Calculated properties

Q: What does PBEsol give for NiAs-type NbS (P63/mmc, no. 194)?
A: The density of states within about 0.2 eV of the Fermi energy is 0.661 states/eV per atom and the Fermi-surface average of v_F is 5.220 10⁵ m/s.